[r²SCAN] zinc-blende GaAs (F-43m), Si on As's site next to a vacancy of As, charge 0, atom: Ga with 1 Si at 2.34 Å and 2 As at 2.42 Å, 2.3 Å from the defect: Bader charge of Ga (ground state) = 0.37 e, change in the Bader charge of Ga (from the perfect crystal) = -0.30 e
[r²SCAN] fcc Cu(111) / L10 TiAl(101) junction, listed from the bottom up, matched at 18:7 surface cells, strained by up to 1%, each crystal's close-packed rows turned from the last one's by 19° (remark: an idealized interface): net Bader charge per area of the lower Cu = -5.6 e/nm², net Bader charge per area of the upper TiAl = 5.6 e/nm²
[r²SCAN+rVV10] a free-standing (110) film of 8 cation layers cut from polar orthorhombic (Pca21) HfO2, polar axis c, in-plane lattice relaxed, with areas as cut, bare (remark: not checked against measurements): mean bond length of O bound to 2 cations (at the surface) = 2.00 Å, mean Bader charge of O bound to 2 cations (at the surface) = -1.26 e, mean bond length of O bound to 3 cations (at the surface) = 2.10 Å, mean Bader charge of O bound to 3 cations (at the surface) = -1.31 e
[RPBE on rescaled rev-vdW-DF2 geometries] ferromagnetic Co(0001) slab with one Sb-for-Co substitution 1.9 Å below the surface (remark: the same calculation in rev-vdW-DF2 missed its lab check on pure metals): substitution energy (Sb taken from gaseous SbH3 minus 3/2 H2, Co returned to ferromagnetic solid Co) = 0.02 eV, segregation energy (from the like site 4.0 Å deep, negative if this site is favored) = 0.25 eV
[scalar-relativistic r²SCAN] P + Au system (two neutral atoms in free space), lowest electronic state found: highest occupied orbital energy (0.25 Å apart) = -5.75 eV, highest occupied orbital energy (0.3 Å apart) = -4.45 eV, highest occupied orbital energy (0.35 Å apart) = -6.64 eV, highest occupied orbital energy (0.4 Å apart) = -6.75 eV, highest occupied orbital energy (0.45 Å apart) = -7.07 eV, highest occupied orbital energy (0.5 Å apart) = -7.58 eV
[B3LYP-D4/C-PCM] F⁻-promoted aqueous Si-Si hydrolysis in SiH(SiH₃)₂-SiH₃ (Si cluster model), 3 further explicit waters, etchant at 1 mol/L, associative path (remark: this method missed its lab check): Gibbs energy rise at 25 °C (between the two points that set ωB97M-V's barrier) = 141.0 kJ/mol
[transition-state theory on rev-vdW-DF2//r²SCAN+rVV10] clean W(110) surface, reaction Hf(OtBu)4 → C16H35HfO4* + H* (by C-H scission; Hf(OtBu)4 = tetrakis(tert-butoxo)hafnium) at a full inhibitor layer of acetylacetone (enol) (bound by Hacac → C5H7O2* + ½ H2; 2.7 per nm²), less one molecule per cell,, 1.48 nm² cell, gas at 10 Pa (remark: not checked against measurements; its electronic state is in doubt; with estimated vibrations): Arrhenius activation energy of the reaction from the adsorbed state (250 °C) = 0.39 eV, log10 of the rate constant of the reaction from the adsorbed state in s⁻¹ (250 °C) = 6.0
[transition-state theory on optB88-vdW//r²SCAN+rVV10] amorphous InGaZnO4 with 6.9 OH per nm², reaction O-H* + HfCl4 → O-HfCl3* + HCl, 1.16 nm² cell, gas at 10 Pa (remark: r2SCAN+rVV10 missed its lab check on sticking probabilities; includes a rearrangement of the surface; one patch of a glass that a learned potential made; the adsorbed molecule has a nearly broken bond; the slab has a lower form): Arrhenius activation energy of the reaction from the adsorbed state (250 °C) = 1.32 eV, log10 of the rate constant of the reaction from the adsorbed state in s⁻¹ (250 °C) = 0.1
[r²SCAN-D4//ωB97X-D3(BJ)] gas-phase dissociative ionization e⁻ + WCl5(SMe) → WCl4(SMe)⁺ + Cl + 2 e⁻ (remark: not checked against measurements): thermochemical threshold energy at 0 K = 10.12 eV
[HSE06-D3(BJ)//r²SCAN+rVV10] clean Ge(001)-2x1, reaction Si2H6(g) → Si2H5* + H* (dissociative adsorption; Si2H5 goes to the Ge atom and H to the Si atom) at the two atoms of one dimer (bare Ge and bare Si), 2.56 nm² cell (remark: r2SCAN+rVV10 missed its lab check on barriers): activation barrier (from the adsorbed state) = 0.39 eV, transition-state energy (relative to the separated reactants) = -0.38 eV, reverse barrier = 1.90 eV, overall barrier (largest rise from any state to a later one) = 0.39 eV
[transition-state theory on rev-vdW-DF2//r²SCAN+rVV10] otherwise H-covered Ge(001)-2×1, reaction SiH2Cl* + H* → SiH2* + HCl(g) (elimination from an adsorbed fragment; the group's Cl leaves with the other site's H) at neighbouring atoms of two dimers in one row (Ge-SiH2Cl and Ge-H), 2.56 nm² cell (remark: not checked against measurements; the products lie above the transition state): log10 of the rate constant of crossing the barrier in s⁻¹ (from the start of the path, 300 °C) = -6.2, log10 of the rate constant of crossing the barrier in s⁻¹ (from the start of the path, 400 °C) = -3.2, log10 of the rate constant of crossing the barrier in s⁻¹ (from the start of the path, 500 °C) = -1.1
[HSE] W-site Zn in free-standing 2H-WS₂ single layer (remark: such sites, shapes and spins missed their lab check): Bader charge of the Zn atom (charge -1) = 1.01 e, distance from the Zn atom to its nearest neighbour, S (charge -2) = 2.47 Å, Bader charge of the Zn atom (charge -2) = 1.03 e
[r²SCAN+rVV10] initially bare AlN(10-10), after replacing 3.2 N per nm² by 3 Cl each, 0.93 nm² cell: highest occupied level of the slab's upper half (relative to vacuum) = -7.65 eV, lowest unoccupied level of the slab's upper half (relative to vacuum) = -2.90 eV
[r²SCAN+rVV10] OH-terminated α-cristobalite SiO₂(101) bearing 4.9 single Si–OH groups per square nanometer, surface O atom (bonded to Si, and to Hf of the adsorbate; 0.3 Å below the adsorbate-free surface's top heavy atom) beside the adsorbed product of the step O-HfI3* + H2S → O-HfI2(SH)* + HI (earlier: HfI4 binds at O-H and loses I as HI), coverage 0.61 per nm² (remark: the product may have lower forms): bond length O-Si = 1.62 Å, bond length O-Hf (to the adsorbate) = 1.92 Å
[r²SCAN on HSE06 geometries] diamond cubic Si, point defect Coᵢ, charge +1, spin 1, about Td symmetry, nucleus: Si with 4 Si at 2.35 to 2.36 Å, 4.73 Å from the atom with the most spin, mean of 4 alike: net spin on the atom (in its Voronoi cell) = -0.002 electrons
[HSE] rock-salt MgO, (F_O–V_Mg) defect complex, in its lowest form at each charge (remark: not checked against measurements): relaxation volume (charge +1, Fermi level at the valence band top) = 2.7 Å³, relaxation volume (charge +1, Fermi level at the conduction band bottom) = 13.0 Å³
[HSE] β-Ga₂O₃ (C2/m, monoclinic), point defect Zn_Ga, in its lowest form at each charge (remark: not checked against measurements): transition level above valence band (+1/0) = 0.69 eV, pressure coefficient of the transition level's height above the valence band (+1/0) = -15 meV/GPa, pressure coefficient of the transition level's depth below the conduction band (+1/0) = 61 meV/GPa
[detailed balance with unit sticking on optB88-vdW//rev-vdW-DF2] CHCOH adsorbed on the Rh(211) surface (remark: the same calculation in rev-vdW-DF2 missed its lab check on binding energies): log10 of the desorption rate constant in s⁻¹ (200 °C) = -20.0, log10 of the desorption rate constant in s⁻¹ (300 °C) = -13.3, log10 of the desorption rate constant in s⁻¹ (400 °C) = -8.7
[optB88-vdW//r²SCAN+rVV10] clean Ru(0001) surface, reaction RuCpEt(CO)2 → Ru(C5H5)Et(CO)* + CO* (RuCpEt(CO)2 = dicarbonyl(cyclopentadienyl)(ethyl)ruthenium), 1.01 nm² cell (remark: not checked against measurements): reaction energy (from the separated reactants to the adsorbed products, with the surface annealed) = -3.24 eV
[PBEsol on r²SCAN geometries] ZrN (Fm3̄m, cubic), Agᵢ migration (remark: not checked against measurements): migration barrier (in all three dimensions) = 1.37 eV, solution energy at the highest saddle (against bulk Ag) = 11.66 eV, energy of the true interstitial above the lowest form, where it takes a host atom's site = 0.84 eV, migration barrier as a true interstitial, never resting on a host atom's site = 0.53 eV
[r²SCAN+rVV10] single Na atom on freestanding 1H-MoSe₂ monolayer with two adjacent Se column vacancies (four Se atoms missing), where it lands, in a periodic sheet of 77 atoms: highest filled level relative to the vacuum (on the atom's side) = -4.99 eV, lowest empty level relative to the vacuum (on the atom's side) = -4.85 eV
[r²SCAN + transition-state theory with a kT/h prefactor] near-interfacial oxygen vacancy in the Al₂SiO₅/GaN(0001) system, 5.0 Å into the amorphous Al2SiO5 from interface 1, the Ga face, (0001), of GaN against Al2SiO5, total charge +1, reaction: H in the O vacancy → the vacancy + H on a nearby anion (remark: one path at one site in one model; not checked against measurements): log10 of the zero-point-corrected forward rate per second (at 125 °C) = -19.3, log10 of the zero-point-corrected forward rate per second (at 400 °C) = -5.9
[HSE06 on r²SCAN+rVV10 geometries] zinc blende Al0.75Sc0.25N with Lu on 2.08% of the cation sites, stress-free, one quasi-random Al35Sc12LuN48 cell (remark: not checked against measurements): highest filled level relative to the wurtzite phase's (aligned at the anions) = -0.08 eV, lowest empty level relative to the wurtzite phase's (aligned at the anions) = -0.78 eV
[scalar-relativistic Hartree-Fock] Br + Ru system (two neutral atoms in free space), lowest electronic state found, head-on collision, by centre-of-mass energy (remark: not checked against measurements): distance of closest approach (at 1 eV) = 1.942 Å, distance of closest approach (at 3 eV) = 1.838 Å, distance of closest approach (at 10 eV) = 1.643 Å, distance of closest approach (at 30 eV) = 1.411 Å, distance of closest approach (at 100 eV) = 1.135 Å, distance of closest approach (at 300 eV) = 0.894 Å
[harmonic transition-state theory on r²SCAN+rVV10//rev-vdW-DF2] the reaction Al(C2H5)2Cl* → Al(C2H5)Cl* + C2H5* on Al-terminated θ-CuAl2(001) (remark: the same calculation in rev-vdW-DF2 missed its lab check on barriers): log10 of the forward rate constant in s⁻¹ (200 °C) = 8.7, log10 of the forward rate constant in s⁻¹ (300 °C) = 9.2, log10 of the forward rate constant in s⁻¹ (400 °C) = 9.5, log10 of the backward rate constant in s⁻¹ (300 °C, per site at unit coverages) = 9.2, log10 of the reaction probability per collision from the gas (300 °C) = 0.0
[rev-vdW-DF2] atomic iodine adsorbed as a layer on Al/Ni-terminated NiAl(110), 0.94 nm² cell (remark: not checked against measurements): mean formation energy per adsorbate (7.5 per nm², against I2(g)) = -1.35 eV, mean formation energy per adsorbate (8.5 per nm², against I2(g)) = -1.25 eV
[HSE06 on r²SCAN geometries] am-In₂O₃, nearest metal to an H on metal at an O vacancy holding two H (charge +2) (remark: such values missed their lab check, which had only other elements; a learned potential made the glass): size of the quadrupole coupling C_Q of ¹¹⁵In (mean over 4 sites where that is In) = 247 MHz, size of the quadrupole coupling C_Q of ¹¹⁵In (lowest of 4 sites where that is In) = 88 MHz, size of the quadrupole coupling C_Q of ¹¹⁵In (highest of 4 sites where that is In) = 355 MHz, scatter (1σ) of the size of the quadrupole coupling C_Q of ¹¹⁵In (over 4 sites where that is In) = 113 MHz
[RPBE] Si dangling bond (three C back bonds) near the interface of SiO₂ with the polar faces of 4H-SiC, 0.8 Å into the 4H-SiC from interface 1, the Si face, (0001), of 4H-SiC against SiO2, total charge 0, reaction: Si-H + H2O → Si-OH + H2 (remark: one path at one site in one model; not checked against measurements): energy of the initial state relative to the neutral passivated site alone and H2O in the gas = 0.24 eV, energy of the transition state relative to the neutral passivated site alone and H2O in the gas = 2.14 eV, energy of the final state relative to the neutral passivated site alone and H2O in the gas = 0.28 eV
[transition-state theory on optB88-vdW//r²SCAN+rVV10] clean (100)-oriented TiN surface, bis(ethylcyclopentadienyl)ruthenium adsorbed on a full inhibitor layer of HCOOH (bound by HCOOH → CHO2* + ½ H2; 5.6 per nm²), 1.78 nm² cell, gas at 10 Pa (remark: not checked against measurements; with estimated vibrations): log10 of the equilibrium fractional coverage by the intact molecule, ignoring reactions (250 °C) = -5.5
[PBEsol + non-self-consistent spin-orbit coupling on rescaled r²SCAN geometries] Nb (Im-3m), free-standing 1.32 nm diameter [100] nanowire, 25 atoms per repeat (remark: functionals differ widely on its moments): density of states at the Fermi level = 1.60 states/(eV atom)
[r²SCAN+rVV10 with HSE06 band edges] zinc-blende GaSb, point defect P_Ga, with the pure elements as reservoirs (remark: an unsure finite-size correction; not checked against measurements): formation energy with Fermi level in mid gap = 2.14 eV, most stable charge with Fermi level in mid gap = 1 e
[r²SCAN+rVV10] SiH₂Cl₂ adsorbed on a bare InP(110) slab, coverage 0.68 per nm², intact (remark: this method missed its lab check; at best metastable, as a reacted form is lower in r2SCAN+rVV10): adsorption energy (negative if bound) = -0.75 eV